Computed values

According to PBEsol, orthorhombic Y4AsTe3 in Cmmm has a heat of formation of -1.48 eV/atom.
At the HSE06 level, orthorhombic Cu2MgIn2S5 in C2221 shows a heat of formation of -0.82 eV/atom.